[r²SCAN] ZrPd2O6 [P-31m], Ag substituting for Pd, 1 in 6: net spin magnetic moment per cell = 1 Bohr magnetons, highest spin moment of any atom = 0.403 Bohr magnetons